When W on Ti's site in rutile TiO2 (space group P42/mnm) (charge 0, spin 1, about Cs symmetry) is calculated with r2SCAN on HSE06 geometries, the summed spin population Σρ(O) is 0.16 electrons, the summed spin population Σρ(Ti) is 1.28 electrons and the summed spin population Σρ(W) is 0.56 electrons.